First-principles data

Task: estimate the HSE06 with spin-orbit coupling where it matters, averaged at 300 K, over all directions result for ZrNb₂WO₄(AsO₄)₄ [P4] (carriers: holes).
Answer: direction-averaged hole mass from HSE06 0.61 m0

Task: estimate the HSE06 with spin-orbit coupling where it matters, averaged at 300 K result for rock-salt PbTe [Fm-3m].
Answer: direction-averaged hole mass from HSE06 0.06 m0
As measured, it has a hole mass of 0.2 m_e (halite, 300 K).

Q: What does HSE06 with spin-orbit coupling where it matters, averaged at 300 K give for MgCd₂As₂ [P-3m1] (carriers: holes)?
A: The direction-averaged hole mass from HSE06 is 0.64 m0.

Task: estimate the HSE06 with spin-orbit coupling where it matters, averaged at 300 K, over all directions result for indium sesquiselenide [P6₃mc] (carriers: both).
Answer: direction-averaged hole mass from HSE06 0.79 m0